DFT results

At the r2SCAN level, tetragonal KAu3In4 in P4/mmm, tetragonal shows a DOS at the Fermi level (SOC included) of 0.40 per eV per atom.
According to r2SCAN, tetragonal Ti5GaAs2 in I4/mcm, tetragonal has a size of the As NMR quadrupolar coupling CQ of 63.2 MHz and a max. NQR freq. (As) of 35.7 MHz.
According to r2SCAN, jacutingaite (HgPt2Se3) has an unscreened free-carrier plasma energy ħω_p of 1.72 eV, a minimum principal-axis bare plasma energy ħω_p,min of 1.35 eV, an absorptance averaged over the solar spectrum in the opaque limit of 51 %, a T_lum (film thickness 10 nm) of 25 % and a mean ε2 over 800–2500 nm (interband only, no Drude term) of 24.
According to r2SCAN+U+rVV10, orthorhombic K2CuMnCl5 in Cmc2_1, orthorhombic has a max. atomic-sphere spin moment ms of 4.46 μ_B, an average spin splitting within 1 eV below the valence band maximum of 0.001 eV, an average spin splitting within 1 eV above the conduction band minimum of 0.001 eV and a min E(other magnetic orders) − min E(altermagnetic orders) of -0.1 meV per magnetic atom.
According to r2SCAN, cubic Rb2AgPdF6 in Fm-3m, cubic has an Ag 4d PDOS at EF (states/eV/Ag atom) of 0.25, a Pd 4d PDOS at EF (states/eV/Pd atom) of 0.54 and a F 2p PDOS at EF (states/eV/F atom) of 0.089.
At the r2SCAN level, orthorhombic Mg5Au6Ge in Cmmm, orthorhombic shows a closest Mg–Au contact distance of 2.80 Å and a closest Au–Ge contact distance of 2.86 Å.
At the r2SCAN level, monoclinic Cs3AcF7 in Cm, monoclinic shows a spin splitting between the valence band edges of 0.02 eV and a CBM offset between the two spin channels of 5.62 eV.
According to r2SCAN, orthorhombic La4ZnGeO in Cmcm, orthorhombic has an interband ε2 at 0.5 eV of 38, an interband ε2 at 0.75 eV of 33, an interband ε2 at 1 eV of 28, an interband ε2 at 1.25 eV of 28, an interband ε2 at 1.5 eV of 22 and an interband ε2 at 2 eV of 15.
According to r2SCAN, tetragonal TiNbMoPd in P4mm, tetragonal has a colour parameter L* of 83, an a* coordinate in CIELAB color space of -3, a CIELAB b* of 2 and a CIELAB chroma of 4.
According to r2SCAN shifted to the HSE06 gap, trigonal InTiTaO6 in P-31c, trigonal has a RI (long-wavelength limit) of 2.16, a high-frequency dielectric constant ε∞ of 4.69, a RI at 589 nm of 2.23, an optical anisotropy Δn in the long-wavelength limit of 0.146, a birefringence Δn at 589 nm of 0.157 and an Abbe's number of 26.
At the r2SCAN+rVV10 level, the 237Np Mössbauer spectrum of Rb3La2NpTe6 in C2/m shows a Np isomer shift δ (vs. NpAl2) of 25 mm/s.
According to r2SCAN, monoclinic Mg17PdGa11 in Cm, monoclinic has a formation enthalpy of -0.16 eV atom⁻¹.
At the r2SCAN+rVV10 level, monoclinic NbVSe5 in P2_1/m, monoclinic shows a magnetic moment on the niobium atom of 0.06 μ_B and a magnetic moment on the vanadium atom of 1.58 μ_B.
According to r2SCAN, orthorhombic LaIr3Si2 in Imma, orthorhombic has a La 5d PDOS at EF (states/eV/La atom) of 0.19, a La 4f PDOS at EF (states/eV/La atom) of 0.043, an Ir 5d PDOS at EF (states/eV/Ir atom) of 0.18 and a Si 3p PDOS at EF (states/eV/Si atom) of 0.11.
According to r2SCAN+rVV10 shifted to the HSE06 gap, monoclinic Tl2ZnI4 in P2_1, monoclinic has a refractive index nb at 589 nm of 2.36, a refractive index n for 589 nm light polarised nearly normal to the b–c plane of 2.39 and a RI at 589 nm (3° from the c axis) of 2.43.
According to HSE06, monoclinic NaH3 in C2/m, monoclinic has a calculated energy gap of 3.94 eV.